Si–N bond cleavage in Si(CH3)3-NHSiH3 (a cluster model of SiCN) by HF in aqueous solution, 3 further explicit waters, etchant at 1 mol/L, associative path
functional: LC-ωPBE-D3(BJ)/SMD//B3LYP-D4
remark: this method missed its lab check
G(reactant complex) − G(separated reactants) at 25 °C: 15.0 kJ mol⁻¹
ΔG_TS1 relative to the sum of the isolated reactants (Si–F bond making, T = 25 °C): 39.9 kJ mol⁻¹
Gibbs free energy of the intermediate (adduct) relative to the separated reactants at 25 °C: 4.8 kJ mol⁻¹
relative free energy of TS2 at 25 °C (Si-N cleavage, separated reactants taken as zero): 6.6 kJ mol⁻¹
G_rel of the product complex (25 °C, reference: infinitely separated reactants): -22.6 kJ mol⁻¹

bare non-crystalline InGaZnO4, O atom (bonded to H and C; donating an H bond to O) of intact adsorbed acetic acid, coverage 0.86 per nm²
functional: PBEsol ΔSCF on r2SCAN+rVV10 geometries
remark: not checked against measurements; one small patch, and a learned potential made the glass; at best metastable, as a reacted form is lower
O 1s CLS vs. gaseous AcOH (O site bonded to H and C): -1.57 eV

SiO2/Si3N4 interface, N atom (bonded to 3 Si at 1.71 to 1.76 Å; 1.8 Å from the defect's centre; 2.2 Å into the amorphous Si3N4 from the interface) at a Si dangling bond (backed by two N and one O) (charge +1; 1.9 Å into the amorphous Si3N4 from the interface) in a stack
functional: HSE06 ΔSCF
remark: atoms' shifts narrowly missed their lab check; one small model of the interface
EB(N 1s, with defect) − EB(N 1s, same atom without defect): 1.21 eV

dimerized Si(100) (2×1) with a monolayer of Cl, one on each dimer atom, reacted SiH2I2 (split into ClH2ISi (with Cl from the slab, with no bond to the surface) and I (on Si)), coverage 0.85 per nm²
functional: r2SCAN on r2SCAN+rVV10 geometries
remark: other products may be lower
adsorption-induced vacuum level shift ΔE_vac (relative to the surface without adsorbate): -0.23 eV

beta-Ga2O3 in C2/m, interstitial N, net spin 1 μB at charge 0 and 0 μB at charge -1, in a metastable form at charge -1
functional: r²SCAN
remark: a lower electronic state was found; such barriers missed their lab check, and real ones can be far lower
classical electron-capture energy barrier from the crossing of the configuration-coordinate curves, initial charge 0: 0.28 eV
Marcus barrier for electron capture in charge state 0: 0.25 eV

formation of one Al adatom and one surface-bound acac ligand from Al(acac) adsorbed on Ru(10-11), acac: acetylacetonate
functional: RPBE//rev-vdW-DF2
remark: the barrier may be too low, as DFT didn't follow the whole path
Ea from the adsorbed reactant: 1.50 eV

Ga-Zn-O in the amorphous phase (Ga:Zn at. ratio 2:1), Ga atom (with a share of the trapped electrons; neighbours O at 1.84, 1.88 and 2.00 Å; nearest metal Zn at 2.49 Å; 2.49 Å from the defect) at interstitial H (charge -1; as a hydroxyl; nearest metals Ga at 2.5 Å, Ga at 2.5 Å, Zn at 2.6 Å, Zn at 2.7 Å and Ga at 3.1 Å)
functional: r²SCAN
remark: a learned potential made the glass; metals trap two of the electrons, and in HSE06 such forms are almost never as stable as charge +1; includes a lasting rearrangement of the glass
sphere-projected s population difference for the same atom (defective minus defect-free): 0.08

amorphous-phase HfO2, θ(F) = 6.7 nm⁻², reaction Hf* + 4 F* + 3 C2H6(g) → Hf vacancy + HfF(C2H5)3(g) + 3 HF(g) at a top Hf atom (originally bonded to 5 F and 1 O), 1.19 nm² cell
functional: ωB97M-V//r2SCAN+rVV10
remark: r2SCAN+rVV10 missed its lab check on which materials etch; one patch of a glass that a learned potential made; the surface is metastable, as it has a lower form
energy of the overall reaction per atom removed: 11.81 eV

Pt in Fm-3m, Mg migration by the vacancy mechanism, path: the lowest for long-range travel, on Pt's site, paired with a vacancy of Pt
functional: RPBE
remark: a rival form or path lies close; the same calculation in PBEsol missed its lab check
lowest eigenvalue of the saddle-point elastic dipole tensor relative to the orientation-averaged ground state (positive for lattice expansion): 0.1 eV
intermediate principal value of the saddle-point elastic dipole tensor relative to the orientation-averaged ground state (positive = expansive): 4.2 eV
largest principal value of the saddle-point elastic dipole tensor relative to the orientationally averaged ground-state dipole tensor (positive for lattice expansion): 10.7 eV

gaseous Ge(SiCl3)Cl3⁻, doublet, anion of: trichloro(trichlorosilyl)germane
functional: ωB97X-D3(BJ)
largest Cl–Ge–Si bond angle: 99 deg

AlN(0001) with θ(NH2) = 0.75 and θ(NH3) = 0.25 per top-layer Al atom, reaction AcOH → C2H3O2* + H* (AcOH = acetic acid), 1.00 nm² cell
functional: rev-vdW-DF2//r2SCAN+rVV10
remark: r2SCAN+rVV10 missed its lab check on barriers; the polar slab has an unscreened field
activation energy Ea referenced to the adsorbed state: 0.01 eV
ΔETS (vs. separated reactants): -0.53 eV

loss of one F atom from adsorbed SiCl2F2 to the surface, forming SiCl2F* and F*, on Si-terminated Mo5Si3(110)
functional: RPBE//rev-vdW-DF2
apparent activation energy relative to the gas-phase reactant: 1.37 eV

isolated In⁰–In⁰ atom pair, lowest electronic state found, relative to the separate atoms
functional: scalar-relativistic LDA
remark: not checked against measurements
interaction potential at an internuclear distance of 1.4 Å: 46.89 eV
interaction potential at an internuclear distance of 1.5 Å: 30.07 eV
interaction potential at an internuclear distance of 1.6 Å: 19.17 eV
interaction potential at an internuclear distance of 1.8 Å: 7.288 eV
interaction potential at an internuclear distance of 2 Å: 2.015 eV
interaction potential at an internuclear distance of 2.2 Å: -0.333 eV

clean TiN(100), reaction Ru(tmm)(CO)3 → Ru(tmm)(CO)2* + CO* (Ru(tmm)(CO)3 = tricarbonyl(trimethylenemethane)ruthenium) at a full inhibitor layer of pivalic acid (bound by tBuCOOH → C5H9O2* + ½ H2; 3.9 per nm²), less one molecule per cell,, 1.78 nm² cell
functional: r2SCAN+rVV10
remark: not checked against measurements
adsorbed-product state energy with respect to the isolated reactants: 1.70 eV

Pbcn-phase Hf0.5Zr0.5O2 with Lu and Nb substituting 12.5% and 12.5% of the cations, respectively, stress-free, one quasi-random Hf12Zr12Lu4Nb4O64 cell
functional: r2SCAN+rVV10
remark: not checked against measurements
short lattice constant of the pseudocubic cell: 4.950 angstrom
second-longest pseudocubic lattice parameter: 5.208 angstrom
largest pseudocubic lattice parameter: 5.706 angstrom

monoclinic ZrO2 in P21/c, Si_Zr–H_i complex, charge -1, C1 symmetry, local vibrational mode: the highest of 6, mainly a stretch of Si-H
functional: r²SCAN
1D anharmonic fundamental frequency along this mode: 2637 cm⁻¹
first-overtone band position including anharmonicity: 5210 cm⁻¹
anharmonic fundamental wavenumber with deuterium substituted for hydrogen: 1909 cm⁻¹
anharmonic H/D frequency ratio: 1.381
percentage change in wavenumber from harmonic to anharmonic: -2.4 %

the gas-phase dissociative electron attachment e⁻ + MgH(NEtMe) → MgH⁻ + NEtMe
functional: B2GP-PLYP-D3(BJ)//ωB97X-D3(BJ)
remark: not checked against measurements
Eth (thermochemical, 0 K): 2.28 eV

clean Mo(110) surface, reaction Hf(NMe2)4 → C8H23HfN4* + H* (by C-H scission; Hf(NMe2)4 = tetrakis(dimethylamido)hafnium) at a full inhibitor layer of butanal (bound by butanal → C4H7O* + ½ H2; 5.9 per nm²), 1.54 nm² cell
functional: r2SCAN+rVV10
C–H distance of the forming or breaking bond in the activated complex: 1.76 angstrom
H–Mo distance of the forming or breaking bond in the activated complex: 2.01 angstrom
C–Mo distance of the forming or breaking bond in the activated complex: 3.21 angstrom

SiO2(101) (α-cristobalite, 4.9 single silanols/nm²), reaction O-SiH2I* + H → O-SiH2* + HI (ligand's removal by a hydrogen atom; following O-H* + SiH2I2 → O-SiH2I* + HI; the grafted Si is bonded to one O of the surface), 1.63 nm² cell
functional: r2SCAN+rVV10
E_HOMO (slab, vs. vacuum, before reaction): -7.12 eV
position of the initial slab's lowest empty electronic state relative to E_vac: -1.46 eV
highest occupied level of the slab relative to the vacuum level after the reaction and removal of any gaseous product: -5.40 eV
slab LUMO energy relative to vacuum after the reaction step (any gaseous product removed): -2.87 eV

amorphous MoO3 slab with a surface OH density of 4.1 per nm², modeling the native oxide on molybdenum, reaction [C2H3O2]* + Ru(tmm)(CO)3 → [C2H3O2]Ru(tmm)(CO)2* + CO (Ru(tmm)(CO)3 = tricarbonyl(trimethylenemethane)ruthenium) at a full inhibitor layer of acetic acid (bound by AcOH + OH* → C2H3O2* + H2O; 4.1 per nm²), less one molecule per cell,, 1.46 nm² cell, gas at 10 Pa
functional: transition-state theory on rev-vdW-DF2//r2SCAN+rVV10
remark: not checked against measurements; a structure isn't fully relaxed; an unconfirmed saddle; one patch of a glass that a learned potential made; the reference layer relaxed to a lower form; with estimated vibrations
lg(k/s⁻¹) for the reaction starting from the adsorbed state, 250 °C: -3.9

organosilicate glass (SiCOH) with 25% of its bridges as Si-CH2-Si (Si32C16O48H32 model), reaction Si-C + H2O → Si-OH + H-C of one molecule with one Si-C bond, mean over 3 typical bonds
functional: PBE0-D3(BJ) on r2SCAN+rVV10 geometries
remark: barely checked against measurements; the glass is a bond-switching model; probably about 0.2 eV too low, to judge by coupled cluster on molecules
reaction barrier measured from the free molecule and the empty glass: 2.01 eV
reaction barrier measured from the molecule's most stable state beside the bond: 2.43 eV

gas-phase reaction Hf(OiPr)4 + H2O → Hf(OH)(OiPr)3 + iPrOH
functional: ωB97M-V//PBE0-D3(BJ)
remark: not checked against measurements; the saddle lies below the separated products; the reactants first form a complex; the barrier from the reactants' complex may be much higher
ΔH^‡ at 298 K for one step, referenced to isolated reactants: -17.1 kJ mol⁻¹
single-step Gibbs energy of the transition state relative to separated reactants at 298 K and 1 bar: 41 kJ mol⁻¹
single-step Gibbs energy of the transition state relative to separated reactants at 500 K and 1 bar: 80 kJ mol⁻¹
single-step Gibbs energy of the transition state relative to separated reactants at 700 K and 1 bar: 118 kJ mol⁻¹

isolated neutral Cu–Hg atom pair, lowest electronic state found, relative to the separate atoms
functional: scalar-relativistic PBE0
remark: not checked against measurements
interaction potential at an internuclear distance of 0.35 Å: 8117.8 eV
interaction potential at an internuclear distance of 0.4 Å: 5540.0 eV
interaction potential at an internuclear distance of 0.45 Å: 3911.6 eV
interaction potential at an internuclear distance of 0.5 Å: 2816.2 eV
interaction potential at an internuclear distance of 0.6 Å: 1484.8 eV
interaction potential at an internuclear distance of 0.7 Å: 820.4 eV

clean C54-TiSi2(001), reaction Hf(NMe2)4 → Hf(NMe2)3* + NMe2* (Hf(NMe2)4 = tetrakis(dimethylamido)hafnium) at a full inhibitor layer of trimethoxy(propyl)silane (bound by Si(nPr)(OMe)3 → SiC5H13O2* + CH3O*; 1.3 per nm²), less one molecule per cell,, 1.57 nm² cell, gas at 10 Pa
functional: transition-state theory on optB88-vdW//r2SCAN+rVV10
remark: not checked against measurements; the product can fall back, so it assumes a further step that takes 1 s; the slab has a lower form; with estimated vibrations
log10(r_net / s⁻¹) per site at 150 °C, competing reactions neglected: -1.9
log10(r_net / s⁻¹) per site at 250 °C, competing reactions neglected: -1.3
log10(r_net / s⁻¹) per site at 350 °C, competing reactions neglected: -0.9